DFT results

formula; symmetry; theory; remark; result
TiBO3; C2/c, no. 15; r2SCAN+U; -; magnetic moment per atom 0.20 μ_B/atom
Rb2NaU2O7; Cmcm, no. 63; r2SCAN+U; -; "DOS effective mass md* of the conduction band 27 m₀; effective density of states in the conduction band at 300 K 3.4e+21 cm⁻³; CB1–CB2 separation within the CBM spin channel 0.00 eV; exchange splitting between the conduction band minima of the two spin channels 0.04 eV; mdh* 29 m₀; effective valence band density of states (300 K) 4e+21 cm⁻³"
ordered Sr0.5Ca0.5MgAu2; R-3m, no. 166; DFT (r2SCAN); -; "average Bader volume of Sr 20.2 Å3; average Bader volume of Ca 14.3 Å3; average Bader volume of Mg 7.4 Å3; average Bader volume of Au 34.7 Å3"
RbNdTeSe; R3m, no. 160; r2SCAN+rVV10; 4f levels left out; "E_hull 12 meV atom⁻¹; density ρ 5.12 g/cm^3; energy of formation including the spin-orbit interaction -1.827 eV per atom"
C8H12Br2O; P-1; r2SCAN+rVV10; -; "G-modulus 6.0 GPa; Young's modulus 15.4 GPa; Poisson ratio (ν) 0.29; density ρ 2.18 g/cm^3; B 12.1 GPa; universal anisotropy 1.3"
Rb3MgH5; I4/mcm, no. 140; DFT (r2SCAN); -; "principal component of the electric field gradient at the magnesium site -0.66 ×10²¹ V/m²; (Vxx − Vyy)/Vzz at the Mg site 0.00; absolute value of the nuclear quadrupole coupling constant of magnesium 3.15 MHz; highest Mg NQR frequency 0.946 MHz"
CaTaNbIr2; I-4m2, no. 119; DFT (r2SCAN); -; "unscreened Drude plasma energy 3.67 eV; lowest bulk plasmon energy 14.48 eV; fraction of incident sunlight absorbed by an opaque specimen 51 %; VLT (10 nm film) 33 %; hyperbolic window width 0.00 eV; average interband contribution to Im(ε) in the 800–2500 nm range 28"
CoMnCrO4; P4122, no. 91; r2SCAN+U shifted to the HSE06 gap; -; "direct-transition absorption onset at α = 1 × 10⁴ cm⁻¹ 3.36 eV; calculated absorption threshold measured from the band-gap energy 0.21 eV; direct-transition absorption onset at α = 10 × 10⁴ cm⁻¹ 3.65 eV; linear absorption coefficient (direct transitions, 589 nm) 0.00 per μm; ideal solar conversion efficiency of a 0.5 micron thick PV cell without phonon-assisted absorption 1.8 %"
SrPuNbO6; P-31c, no. 163; DFT (r2SCAN); -; atomic volume 15.4 Å³ per atom
Na2ScCrF8; Cmmm, no. 65; r2SCAN+U; -; conduction-band effective mass along c 11 m₀
NaEuCu2F8; I422, no. 97; r2SCAN+U; -; "distance between the nearest copper and fluorine atoms 1.90 Å; distance between the nearest europium and fluorine atoms 2.32 Å; distance between the nearest sodium and fluorine atoms 2.39 Å"
La6Sn3N2; I4/mmm, no. 139; hybrid DFT (HSE06); -; calculated electronic band gap 0.00 eV